{"compound": "theta-aluminium oxide", "system": "N-vacancy pair (N_O–Va_Al), charge -1, spin 1/2, on the Al site with 4 O at a mean 1.77 Å and the O site with 3 Al at a mean 1.79 Å, about C1 symmetry, nucleus: O with 4 Al at 1.90 to 1.95 Å, 2.59 Å from the atom with the most spin", "method": "DD-PBE0 on HSE06 geometries", "remark": "this charge is never the stable one", "Fermi contact hyperfine coupling a_iso of ¹⁷O [MHz]": -9.14, "anisotropic ¹⁷O hyperfine coupling constant b (A∥ = a + 2b) [MHz]": -3.22, "¹⁷O quadrupole coupling constant [MHz]": 2.76, "net spin within the atom's Voronoi cell [electrons]": 0.017}
{"compound": "monoclinic hafnium dioxide", "space_group": "P2₁/c, monoclinic", "system": "Mg-Cu pair (Mg_Hf–Cuᵢ), charge 0, spin 1/2, about C1 symmetry, nucleus: O with 1 Cu at 1.91 Å, 2 Hf at 2.07 to 2.16 Å and 1 Mg at 2.14 Å, 1.91 Å from the atom with the most spin", "method": "DD-PBE0 on HSE06 geometries", "Fermi contact hyperfine coupling a_iso of ¹⁷O [MHz]": -43.3, "anisotropic ¹⁷O hyperfine coupling constant b (A∥ = a + 2b) [MHz]": -15.3, "¹⁷O quadrupole coupling constant [MHz]": -3.47, "net spin within the atom's Voronoi cell [electrons]": 0.086}